Compound, System, Functional, Remark, Strain energy relative to the stress-free cell [meV per formula unit], Mean in-plane stress (positive if tensile) [GPa]
rutile TiO2, "(001) film at 0% biaxial strain, space group P42/mnm", LDA, not checked against measurements, 0.0, 0.0